Calculated properties

crystal	symmetry	system	measured	functional	computed band gap [eV]
GeLaTa	P4/nmm	-	-	HSEsol	0.0
Cs2F6FeRb (110) surface	Fm-3m	13.0 Å thick film	-	HSE	5.0
zinc metatitanate (110) surface	Cmc21	11.8 Å thick film	bulk ZnTiO3 (R-3): band gap 3.1 eV	HSE	4.4
GeSbV	-	(100)-cut slab, with a thickness of about 7 Å, orientation given in the ordered crystal's own axes	-	DFT-LDA	0.0
FePd2Cu	I4/mmm	(100) surface, 3.9 Å film	-	HSE	0.0
GaHfRu (10-10) surface	P-62m	6.1 Å thick film	-	r²SCAN	0.0
Ta3Ga2N	P4132	(001) surface, 5.2 Å film	-	r²SCAN	0.0
AgCu6 (100) surface	Immm	3.9 Å thick film	-	HISS	0.0